Calculations on the 119Sn Mössbauer parameters of monoclinic Ba4PtSn in C2/c, no. 15 with r²SCAN yield an isomer shift against CaSnO3 or SnO2 (Sn) of 1.98 mm/s, a quadrupole splitting (Sn) of -0.74 mm/s, a field gradient Vzz (Sn) of 8.68 ×10²¹ V/m² and a field gradient's asymmetry (Sn) of 0.40.